Computed values

## cubic thallous iodide, neutral I self-interstitial, 32-atom cell
DFT (r2SCAN) results
max. displacement of host atoms: 1.103 Å